[r²SCAN] Ba2SrTi3O9 (space group Cmmm), at 16 GPa: electron effective mass m* = 0.58 m_e
[mBJ] Zr3Si3N8 (space group C2, no. 5): electron effective mass m* = 0.83 m_e
[LDA] YGaN2 (space group Cm): electron effective mass m* = 0.25 m_e
[MS2] Pb2TiSnO6 (space group Amm2, no. 38), under +2.25% shear between [001] and [010]: electron effective mass m* = 0.39 m_e
[GGA-PBEsol] Rb4TiSe4 (space group P-43m) (remark: doubtful): electron effective mass m* = 1.65 m_e
[r²SCAN] ScTaO4 (space group P-4m2) (remark: doubtful): electron effective mass m* = 0.72 m_e
[GFN1-xTB (tight binding)] HfSi5N8 (space group Pm, no. 6) (remark: doubtful): electron effective mass m* = 6.02 m_e
[LDA] GaAlO3 (space group R3c, no. 161), (0001) in-plane biaxial strain of -1%: electron effective mass m* = 0.36 m_e